Calculated properties

With HSE06 on r2SCAN geometries, we obtain for the 24 Ga atoms in amorphous InGaZnO₄ with a low mass density of 4.75 g cm⁻³ (sample 8, generated by quenching, no defect introduced) (remark: such values missed their lab check; a learned potential made the glass) a mean absolute ⁷¹Ga NQCC (C_Q) over all Ga nuclei of 18.3 MHz and a site-averaged magnitude of the ⁷¹Ga NMR quadrupolar coupling C_Q (23 sites with 4 O in the first coordination shell) of 17.9 MHz.
With HSE06 on r2SCAN geometries, we obtain for the 21 Ga atoms in amorphous In-Ga-Zn-O (In:Ga:Zn = 1:3:6) (sample 2, generated by quenching, no defect introduced) (remark: such values missed their lab check; a learned potential made the glass) a mean absolute ⁷¹Ga NQCC (C_Q) over all Ga nuclei of 18.9 MHz, a site-averaged magnitude of the ⁷¹Ga NMR quadrupolar coupling C_Q (16 sites with 4 O in the first coordination shell) of 18.6 MHz and a site-averaged magnitude of the ⁷¹Ga NMR quadrupolar coupling C_Q (5 sites with 5 O in the first coordination shell) of 19.8 MHz.
With HSE06 on r2SCAN geometries, we obtain for the 18 Ga atoms in amorphous In-Ga-Zn-O (In:Ga:Zn = 2:1:1) (sample 2, generated by quenching, no defect introduced) (remark: such values missed their lab check; a learned potential made the glass) a mean absolute ⁷¹Ga NQCC (C_Q) over all Ga nuclei of 16.3 MHz, a site-averaged magnitude of the ⁷¹Ga NMR quadrupolar coupling C_Q (12 sites with 4 O in the first coordination shell) of 17.8 MHz and a site-averaged magnitude of the ⁷¹Ga NMR quadrupolar coupling C_Q (6 sites with 5 O in the first coordination shell) of 13.5 MHz.
With HSE06 on r2SCAN geometries, we obtain for the 28 Ga atoms in amorphous In-Ga-Zn-O (In:Ga:Zn = 2:2:1) (sample 7, generated by quenching, no defect introduced) (remark: such values missed their lab check; a learned potential made the glass) a mean absolute ⁷¹Ga NQCC (C_Q) over all Ga nuclei of 16.7 MHz, a site-averaged magnitude of the ⁷¹Ga NMR quadrupolar coupling C_Q (18 sites with 4 O in the first coordination shell) of 17.9 MHz and a site-averaged magnitude of the ⁷¹Ga NMR quadrupolar coupling C_Q (9 sites with 5 O in the first coordination shell) of 15.7 MHz.
With LAK on r2SCAN geometries, we obtain for the 8 Ga atoms in amorphous In-Ga-Zn-O (In:Ga:Zn = 5:1:3) (sample 2, generated by quenching, no defect introduced) (remark: such values missed their lab check; a learned potential made the glass) a mean absolute ⁷¹Ga NQCC (C_Q) over all Ga nuclei of 14.6 MHz.
With HSE06 on r2SCAN geometries, we obtain for the 16 Ga atoms in amorphous In-Ga-Zn-O (In:Ga:Zn = 4:2:3) (sample 1, generated by quenching, no defect introduced) (remark: such values missed their lab check; a learned potential made the glass) a mean absolute ⁷¹Ga NQCC (C_Q) over all Ga nuclei of 14.4 MHz, a site-averaged magnitude of the ⁷¹Ga NMR quadrupolar coupling C_Q (9 sites with 4 O in the first coordination shell) of 14.2 MHz and a site-averaged magnitude of the ⁷¹Ga NMR quadrupolar coupling C_Q (7 sites with 5 O in the first coordination shell) of 14.8 MHz.
With r2SCAN, we obtain for the 36 Ga atoms in amorphous In-Ga-Zn oxide (In:Ga:Zn = 1:3:2) (defect-free, quenched sample 1) (remark: such values missed their lab check; a learned potential made the glass) a mean absolute ⁷¹Ga NQCC (C_Q) over all Ga nuclei of 16.8 MHz, a site-averaged magnitude of the ⁷¹Ga NMR quadrupolar coupling C_Q (28 sites with 4 O in the first coordination shell) of 17.2 MHz and a site-averaged magnitude of the ⁷¹Ga NMR quadrupolar coupling C_Q (7 sites with 5 O in the first coordination shell) of 14.9 MHz.
Calculations on the 60 Ga atoms in amorphous indium gallium oxide with an atomic In:Ga ratio of 1:5 (sample 1, generated by quenching, no defect introduced) with r2SCAN (remark: such values missed their lab check; a learned potential made the glass) yield a mean absolute ⁷¹Ga NQCC (C_Q) over all Ga nuclei of 16.3 MHz, a site-averaged magnitude of the ⁷¹Ga NMR quadrupolar coupling C_Q (31 sites with 4 O in the first coordination shell) of 16.6 MHz, a site-averaged magnitude of the ⁷¹Ga NMR quadrupolar coupling C_Q (25 sites with 5 O in the first coordination shell) of 16.6 MHz and a site-averaged magnitude of the ⁷¹Ga NMR quadrupolar coupling C_Q (4 sites with 6 O in the first coordination shell) of 11.3 MHz.
With r2SCAN, we obtain for amorphous indium gallium oxide with an atomic In:Ga ratio of 1:1 (in the absence of defects) (remark: such values missed their lab check; a learned potential made the glass) a mean size of the quadrupole coupling C_Q of ⁷¹Ga (highest of 4 quenched samples) of 17.5 MHz and a scatter (1σ) of the mean size of the quadrupole coupling C_Q of ⁷¹Ga (over 4 quenched samples) of 1.0 MHz.
With r2SCAN, we obtain for the 18 Ga atoms in amorphous indium gallium oxide with an atomic In:Ga ratio of 3:1 (sample 1, generated by quenching, no defect introduced) (remark: such values missed their lab check; a learned potential made the glass) a mean absolute ⁷¹Ga NQCC (C_Q) over all Ga nuclei of 17.5 MHz, a site-averaged magnitude of the ⁷¹Ga NMR quadrupolar coupling C_Q (8 sites with 4 O in the first coordination shell) of 20.5 MHz and a site-averaged magnitude of the ⁷¹Ga NMR quadrupolar coupling C_Q (10 sites with 5 O in the first coordination shell) of 15.1 MHz.
With HSE06 on r2SCAN geometries, we obtain for the 72 Ga atoms in am-Ga₂O₃ (sample 2, generated by quenching, no defect introduced) (remark: such values missed their lab check; a learned potential made the glass) a mean absolute ⁷¹Ga NQCC (C_Q) over all Ga nuclei of 16.7 MHz, a site-averaged magnitude of the ⁷¹Ga NMR quadrupolar coupling C_Q (32 sites with 4 O in the first coordination shell) of 18.7 MHz, a site-averaged magnitude of the ⁷¹Ga NMR quadrupolar coupling C_Q (35 sites with 5 O in the first coordination shell) of 15.1 MHz and a site-averaged magnitude of the ⁷¹Ga NMR quadrupolar coupling C_Q (5 sites with 6 O in the first coordination shell) of 14.3 MHz.
Calculations on the 6 Ga atoms in amorphous In-Ga-Zn-O (In:Ga:Zn = 10:1:1) (sample 2, generated by quenching, no defect introduced) with r2SCAN (remark: such values missed their lab check; a learned potential made the glass) yield a mean absolute ⁷¹Ga NQCC (C_Q) over all Ga nuclei of 13.5 MHz, a site-averaged magnitude of the ⁷¹Ga NMR quadrupolar coupling C_Q (3 sites with 4 O in the first coordination shell) of 14.1 MHz and a site-averaged magnitude of the ⁷¹Ga NMR quadrupolar coupling C_Q (3 sites with 5 O in the first coordination shell) of 13.0 MHz.